Calculated properties

PBE0-D3(BJ)//ωB97X-D3(BJ) run on electron-impact cracking of Ta(GeH3)Cl4 gas to Ta(GeH3)Cl3⁺ + Cl + 2e⁻ (remark: not checked against measurements) finished: thermodynamic energy threshold E_thr at 0 K = 10.96 eV